Simulation summary

1. θ-Al2O3, interstitial H (H_i) diffusion, singly negative: RPA+ on r²SCAN's orbitals (remark: this method missed its lab check) diffusion barrier along [0 1 0] 1.35 eV
2. β-Si3N4, interstitial Hf (Hf_i) diffusion, doubly positive, unpaired electrons: 2: RPA+ on HSE06's orbitals (remark: this method missed its lab check) diffusion barrier along [0 0 1] 0.58 eV